First-principles data

With r²SCAN on r²SCAN+rVV10 geometries, we obtain for a polar o-phase (Pca21) HfO2 (100) film with 6 layers of metal ions and vacuum on both sides (polar axis c, 1×2 cell, bare, doped with 1 Al for Hf and 1 interstitial H per 51 Å² cell, dopants in the second cation layer) (remark: the same calculation in r2SCAN+rVV10 missed its lab check; includes a lasting rearrangement of the host; the doped film is only metastable with the dopants in the middle) a segregation energy relative to the film center (negative = favorable) of -0.823 eV per Al.